Computed values

Crystal; Symmetry; Case; Method; Remark; Result
KRhSe2 (potassium rhodium selenide); #160; -; DFT (PBEsol); -; "elastic stiffness constant C13 34.40 GPa; elastic stiffness constant C33 76.12 GPa; elastic stiffness constant C44 25.19 GPa; isotropic Poisson ratio (VRH) 0.283"
Sc-Pt-Sn compound ScPtSn; -; thin film exposing the (10-10) face, approximately 8 Å thick, with Cu on the outermost Pt sites; HSE06 hybrid DFT; -; work function 4.52 eV
Ag4CuIn; P4/mmm; Mg substituting for Ag (13-fold site), 1 in 16; DFT (PBEsol); doubtful; mean density of states in a window of roughly ±0.4 eV centred on EF 0.314 states/eV per atom
Li2AlGaTe4 (lithium aluminum gallium telluride); #82; -; DFT-LDA; doubtful: it includes the strain energy of another functional's geometry; alloy formation enthalpy from the I-42d parent compounds LiGaTe2 and LiAlTe2 0.626 meV atom⁻¹
InSnSb (indium tin antimonide); #156; Pb at the In position (Pb_In), 1/9 substitution; r2SCAN meta-GGA; doubtful; ΔE_sub 0.28 eV
Mo4S6Se4Ta; #8; P at the Se position (P_Se) (site 2 of 4), 1/8 substitution; HSE06+D3(BJ); -; ΔE_sub 1.41 eV
LuCo2Ge2 (lutetium cobalt germanide); #139; (100)-oriented surface, 5.8 Å slab; DFT (PBEsol); -; work function 4.34 eV
TaNbNi; Fddd; (100) surface, 3.8 Å film; SG4; doubtful: it includes the strain energy of another functional's geometry; E_surf 2.90 J/m2
Nb-Ni compound Nb5Ni; -; thin film exposing the (010) face, parent-cubic {110} orientation, thickness of about 13 Å, with replacement of the outermost niobium by vanadium; DFT (PBEsol); -; work function 4.48 eV
PdNiSb (palladium nickel antimonide); #216; (110)-oriented surface, 10.4 Å slab; r²SCAN+rVV10; -; mean density of states in a window of roughly ±0.2 eV centred on EF 0.691 states/eV per atom
Sc3SiSe2; C2/c; (010) surface, 11.4 Å film; TM; -; work function 3.80 eV
Ta2MoSi2 (tantalum molybdenum silicide); #127; (100)-oriented surface, 13.1 Å slab; HSE03; -; mean density of states in a window of roughly ±0.2 eV centred on EF 0.358 states/eV per atom